Crystal & Space group & System & Functional & Remark & Result \\
\hline
a-In–Ga–Zn–O with cation ratio In:Ga:Zn = 3:1:1 & - & O atom (bonded to 2 In, 1 Ga and 1 Zn; 3.55 Å from the defect) at an O vacancy (charge +2; the missing O was bonded to 2 In, 1 Ga and 1 Zn; nearest metals Zn at 2.1 Å, In at 2.4 Å, Ga at 2.5 Å, In at 2.7 Å and Zn at 3.3 Å) & DFT-r2SCAN & such values missed their lab check; a learned potential made the glass; includes a lasting rearrangement of the glass & nuclear quadrupole coupling constant C_Q of ¹⁷O -1.80 MHz; quadrupole asymmetry parameter η 0.69 \\
a-In–Ga–Zn–O with cation ratio In:Ga:Zn = 1:2:1 & - & In atom (neighbours O at 2.08, 2.14, 2.19, 2.21 and 2.35 Å; nearest metal Ga at 2.98 Å; 2.35 Å from the defect) at an O vacancy (charge +1; the missing O was bonded to 1 In, 2 Ga and 1 Zn; nearest metals Ga at 1.9 Å, Zn at 2.0 Å, In at 2.3 Å, Ga at 2.5 Å and Ga at 3.1 Å) & HSE06 on r2SCAN geometries & not checked against measurements; a learned potential made the glass; this method's Ga and In couplings were 30 to 70% too small in two measured radicals; the isotropic part lacks core polarization; this form is never the stable one in HSE06 & A$_{iso}$(¹¹⁵In) 465 MHz; principal value of A(¹¹⁵In) with the smallest magnitude 448 MHz; intermediate-magnitude principal value of the ¹¹⁵In hyperfine tensor 449 MHz; largest-magnitude principal value of the ¹¹⁵In hyperfine tensor 500 MHz \\
Ga vacancy (V_Ga) near the interface of an a-Al$_{2}$O$_{3}$ film on a-InGaZnO$_{4}$ & - & 0.4 Å into the amorphous InGaZnO4 from interface 1 & HISS & one site in one model; includes a wider rearrangement of the stack; the same calculation in HSE06 missed its lab check & (+1/-1) charge transition level above the VBM of amorphous InGaZnO$_{4}$ 2.47 eV; (+1/-3) charge transition level above the VBM of amorphous InGaZnO$_{4}$ 2.52 eV \\
tetragonal BaTiO$_{3}$ & P4mm, #99 & Mo interstitial defect & DD-RSH-CAM & the perfect host is probably unstable at 0 K; a lower state may be missing; less sure for a partly filled d or f shell; this method missed its lab check & (5+/4+) thermodynamic transition level above the valence band edge 2.23 eV; (5+/4+) thermodynamic transition level below the conduction band edge 2.13 eV; (4+/3+) thermodynamic transition level above the valence band edge 2.54 eV; (4+/3+) thermodynamic transition level below the conduction band edge 1.81 eV; (3+/2+) thermodynamic transition level above the valence band edge 2.90 eV; (3+/2+) thermodynamic transition level below the conduction band edge 1.46 eV \\
gaseous TiCl2(NMe2) & - & name: dichloro(dimethylamido)titanium & ωB97M-V//ωB97X-D3(BJ) & - & weight of Ti-centered 3d orbitals in the relaxed anion's excess-electron orbital 85 %; weight of Cl-centered 3p orbitals in the relaxed anion's excess-electron orbital 8 %; excess-electron MO fraction outside the free atoms' occupied AO shells (optimized anion) 6 %; rms radius of the added electron's orbital at the anion equilibrium geometry 1.2 Å \\
amorphous InGaZnO4 (cooled at 270 K/ps) & - & O atom (bonded to 2 Ga and 2 Zn; 3.22 Å from the defect) at an O vacancy holding two H (charge +2; as one H on metal and a hydroxyl; the missing O was bonded to 3 Zn; nearest metals Zn at 1.8 Å, Zn at 2.2 Å, Zn at 2.5 Å, Zn at 3.2 Å and In at 3.7 Å) & DFT-r2SCAN & such values missed their lab check; a learned potential made the glass & nuclear quadrupole coupling constant C_Q of ¹⁷O 3.68 MHz; quadrupole asymmetry parameter η 0.72 \\
Cu(100), with half a layer of Cl in fourfold hollows (c(2×2)) & - & reaction H2 → H* + H* (on the surface's metal atoms), 1.01 nm² cell & RPBE//r2SCAN+rVV10 & r2SCAN+rVV10 missed its lab check on barriers & activation barrier from the adsorbed state 1.92 eV; TS energy relative to separated reactants 1.95 eV \\
1L MoS$_{2}$ covered by amorphous Al$_{2}$O$_{3}$ & - & O atom (bonded to 1 S at 1.53 Å and 1 Al at 1.87 Å with an angle of 149°; 0.0 Å from the defect's centre; 0.2 Å into the amorphous Al2O3 from the interface) at an O dangling bond (backed by one Al) (charge +1; 0.2 Å into the amorphous Al2O3 from the interface) in a stack & PBEsol ΔSCF on HSE06+D3(BJ) geometries & atoms' shifts narrowly missed their lab check; one small model of the interface; atoms move off their sites & ΔBE (O 1s, same atom, with defect minus without) 0.81 eV; ΔE$_{B}$^initial(O 1s) vs. the same atom without the defect 2.09 eV; final-state relaxation contribution to the O 1s BE shift vs. the same atom with no defect -1.28 eV \\
p(2×2)-O/Ir(111) (0.25 ML, fcc hollow) & - & Cl atom (in Cl4Ta; bonded to Ta) of reacted TaCl5 (split into Cl4Ta (on Ir and O) and Cl (on Ir)), coverage 0.98 per nm² & RPBE ΔSCF on r2SCAN+rVV10 geometries & its lab check passed, but had no case like this; other products may be lower & binding energy of the Cl 2p3/2 photoemission line (zero at the Fermi level, calibrated using one measured line) 198.02 eV \\
a-In–Ga–Zn–O with cation ratio In:Ga:Zn = 10:1:1 & - & O atom (neighbours In at 2.06 Å (which has 5 O), In at 2.08 Å (6 O), In at 2.13 Å (5 O)), defect-free, quenched sample 1, 1 eV broadening, energy scale calibrated to ZnO's measured peak & r2SCAN with half a core hole & not checked against measurements; a learned potential made the glass & O K-edge absorption cross section at the 1st of 3 peaks 1.30 Mb; σ$_{peak}$ (O K-edge, 2nd of 3 peaks) 0.80 Mb; peak absorption cross section σ$_{peak}$ at the oxygen K edge (3rd peak out of 3) 0.60 Mb \\
B on W's site in amorphous WN & - & mean over sites & RPBE on r2SCAN geometries & not checked against measurements; a learned potential made the glass; some hops differ from the host atom's; sites were chosen for an easy hop of the host's atom & vacancy binding energy, E$_{b}$, with a neighbouring W vacancy (positive if attractive) 0.37 eV \\
adsorbed indium cluster of 5 atoms on single-layer MoS$_{2}$ & - & unreacted with the surface & rev-vdW-DF2 & the same calculation in r2SCAN+rVV10 missed its lab check; a larger cell may hold a lower, longer shape & energy of the heaped or upright form less the flat-lying form 0.20 eV \\
a Ga dangling bond (backed by two As and one O) near the interface of Al2O3 on cation-terminated In0.5Ga0.5As(001) & - & 0.5 Å into the In0.5Ga0.5As from interface 2, the lower cation-terminated (001) face of In0.5Ga0.5As against Al2O3, total charge 0, reaction: Ga-H + H′2 → Ga-H′ + HH′ & r2SCAN+rVV10 & one path at one site in one model; the reactants have a lower arrangement; not checked against measurements & E$_{rel}$ of the initial state (ref. charge-neutral passivated site alone and free H$_{2}$) 0.55 eV \\
hydroxylated (0001) surface of wurtzite-type ZnO, bearing 5.6 bridging OH groups per square nanometre & - & reaction O-H* + SiH(NMe2)3 → O-SiH(NMe2)2* + HNMe2 (first ligand exchange), 1.08 nm² cell & RPBE//r2SCAN+rVV10 & r2SCAN+rVV10 missed its lab check on barriers; a higher saddle may lie on the way; the polar slab has an unscreened field & activation energy from the adsorbed state -0.03 eV; transition state energy with respect to the isolated reactants 1.01 eV; E$_{b}$,rev referenced to the adsorbed products 0.51 eV; overall barrier height, largest energy difference between any state and a later, higher one, counting desorption 1.26 eV \\
amorphous In-Ga-Zn oxide (In:Ga:Zn = 1:1:2) & - & O atom (bonded to 2 In and 1 Ga at 1.82 to 2.09 Å), defect-free, quenched sample 5 & HSE06 on r2SCAN geometries & such values missed their lab check; a learned potential made the glass & nuclear quadrupole coupling constant C_Q of ¹⁷O 5.64 MHz \\
the reaction CH3CH* → CH3C* + H* on Co(0001) & - & - & optB88-vdW//rev-vdW-DF2 & the same calculation in rev-vdW-DF2 missed its lab check & transition-state energy relative to the adsorbed reactant 0.10 eV \\
H$_{2}$O on Si-terminated NbSi$_{2}$(10-12) & - & - & r2SCAN+rVV10//rev-vdW-DF2 & the same calculation in rev-vdW-DF2 missed its lab check on binding energies & Gibbs adsorption energy within the harmonic approximation at 200 °C and 10 Pa 0.51 eV; Gibbs adsorption energy within the harmonic approximation at 300 °C and 10 Pa 0.71 eV; Gibbs adsorption energy within the harmonic approximation at 400 °C and 10 Pa 0.92 eV \\
β-Si3N4 & P63/m & interstitial C, net spin 1 μB at charge -1 and 0 μB at charge -2, in a metastable form at charge -2 & DD-r2SCAN & - & (-/2-) thermodynamic transition level above the valence band edge 4.41 eV; (-/2-) thermodynamic transition level below the conduction band edge 2.54 eV \\
O vacancy near the interface between monoclinic HfO$_{2}$(001) and amorphous SiO$_{2}$, HfO$_{2}$ on top & - & 6.0 Å into the amorphous SiO2 from interface 1, total charge 0, reaction: Si-Si + a free H atom → Si• + H-Si, or a bridge of H & r2SCAN+rVV10 & one path at one site in one model; not checked against measurements & energy of the initial state relative to the neutral site alone and a free H atom -0.14 eV; energy of the transition state relative to the neutral site alone and a free H atom -0.09 eV; energy of the final state relative to the neutral site alone and a free H atom -0.83 eV \\
amorphous In-Ga oxide (In:Ga = 1:2) & - & O atom (bonded to 3 Ga; 3.38 Å from the defect) at an O vacancy holding one H (charge +1; as H on metal; the missing O was bonded to 1 In and 3 Ga; nearest metals Ga at 2.1 Å, Ga at 2.1 Å, In at 2.2 Å, Ga at 2.4 Å and Ga at 3.2 Å) & LAK on r2SCAN geometries & such values missed their lab check; a learned potential made the glass & nuclear quadrupole coupling constant C_Q of ¹⁷O 3.62 MHz \\
solid Al2(C12H22N2Si2)(Me)4 (C12H22N2Si2 has SMILES C[Si](C)(C)[N-]c1ccccc1[N-][Si](C)(C)C) & - & molecular crystal, space group P2/c, 2 formula units per primitive cell & rev-vdW-DF2 & - & density ρ 1.124 g/cm3; lattice constant along the unique axis 10.010 Å \\
encounter complex of MoBr$_{4}$ and Si$_{2}$H$_{6}$ en route to the oxidative-addition product Mo(SiH$_{3}$)$_{2}$Br$_{4}$ in the gas phase & - & triplet & PW6B95-D3(BJ)//ωB97X-D3(BJ) & not checked against measurements & relative enthalpy ΔH at 298 K (isolated reactants taken as zero) -16.8 kJ mol⁻¹ \\
Ce-doped o-ZrO$_{2}$ (Pca2₁) at 6.25% of the cation sites, with the dopants layered in successive adjacent cation planes perpendicular to b & - & stress-free, Zr30Ce2O64 cell & DFT-PBEsol & not checked against measurements & Hill bulk modulus, B$_{H}$ 205 GPa; shear modulus G (VRH) 99 GPa \\
the reaction CHC* + O* → C2* + OH* on Ru(0001) & - & - & optB88-vdW//rev-vdW-DF2 & not checked against measurements & ΔE$_{r}$ (each adsorbed species calculated separately) 1.22 eV \\